{"formula": "single Ti atom adsorbed at an A-type, square-microfaceted step of Pt(111)", "xc": "DFT-PBEsol", "distance to the closest Pt atom at the foot of the step [Å]": 2.42, "Bader atomic charge at the step foot [e]": 1.46, "magnitude of the Hirshfeld-partitioned spin moment at the step foot [μB]": 0.00}